Computed values

| compound | symmetry | system | functional | remark | substitution energy E_sub [eV] |
|---|---|---|---|---|---|
| hexagonal ZrTiCSe | No. 186 | Si atom occupying a C lattice site, 1 in 8 | PBEsol | - | 1.78 |
| Cr3Si-type Mo3Si | - | Gd atom occupying a Mo lattice site, 1 in 24 | r2SCAN | doubtful | 2.05 |
| orthorhombic InS | No. 58 | Re atom occupying an In lattice site, 1 in 16 | r2SCAN | doubtful: it includes the strain energy of another functional's geometry | 3.23 |
| SrTa4O11 | P6322 | Si substituting for O (site 3 of 3), 1 in 22 | PBEsol | - | 8.00 |
| Sc2C3N6 | R-3c | Ga substituting for C, 1 in 12 | HSE06 | - | 4.00 |
| tetragonal Ge13C | No. 119 | Sb atom occupying a Ge lattice site (site 4 of 7), 1 in 26 | N12 | doubtful: it includes the strain energy of another functional's geometry | 0.83 |
| rhombohedral Mg4RhAu2Ag | No. 166 | Cd atom occupying a Mg lattice site (next to 3 Ag, 4 Au, 6 Mg and 1 Rh), 1 in 16 | r2SCAN | - | 0.58 |
| tetragonal YFe2GeP | No. 107 | As atom occupying a P lattice site, 1 in 5 | r²SCAN+SOC | - | 1.01 |
| tetragonal Ca5Ge3 | No. 140 | Si atom occupying a Ge lattice site (8-fold site), 1 in 12 | r2SCAN | - | 0.55 |
| V3Fe | Pm-3n | Zn substituting for Fe, 1 in 8 | PBEsol | - | 0.70 |
| AuIn2 | P31m | Ag substituting for Au (site 1 of 2), 1 in 9 | PET-OMat-S (machine-learned potential) | - | 0.60 |
| Sr6PtBi2 | P-62m | K substituting for Sr (11-fold site), 1 in 18 | PET-MAD-S 1.6 (machine-learned potential) | - | 0.47 |
| famatinite-type InGa3P4 | - | Ge atom occupying an In lattice site, 1 in 4 | PBEsol | - | 1.03 |
| rhombohedral HfNb3O6 | No. 148 | Br atom occupying an O lattice site (3-fold site), 1 in 24 | HSE06 | - | 5.05 |
| Nb2MnPd | P4/mmm | Pt substituting for Pd, 1 in 8 | r²SCAN+rVV10 | - | -0.69 |
| AlCl3 | - | Sn substituting for Al in a sheet, 1 in 8 | HSE06 | - | 3.44 |
| InCr4CoSe8 | I-4m2 | P substituting for Se (next to 3 Cr and 1 In), 1 in 16 | SevenNet-l3i5 (machine-learned potential) | - | 0.50 |
| TaNbW2Co8 | P3m1 | Ni substituting for Co (site 2 of 4), 1 in 24 | PBEsol | doubtful: the cells may be in different spin or electronic states, so their differences needn't come from the stated change | 0.07 |
| trigonal TaNbCAs | No. 164 | Sn atom occupying an As lattice site, 1 in 8 | SevenNet-0 (machine-learned potential) | - | 1.11 |
| In2Si2O7 | C2/m | Rh substituting for In, 1 in 8 | PBEsol | - | 3.34 |
| tetragonal ZrS | No. 129 | Cl atom occupying a S lattice site, 1 in 16 | r²SCAN+D3(BJ) | - | 1.53 |
| orthorhombic In3GaAs4 | No. 38 | Ge atom occupying an As lattice site (site 4 of 5), 1 in 16 | PBEsol | - | 1.12 |
| trigonal RbInMo2O8 | No. 164 | F atom occupying an O lattice site (1-fold site), 1 in 24 | r2SCAN | - | 0.28 |
| rhombohedral BeZn4Te5 | No. 160 | Ga atom occupying a Zn lattice site (site 3 of 4), 1 in 16 | SevenNet-l3i5 (machine-learned potential) | - | 0.20 |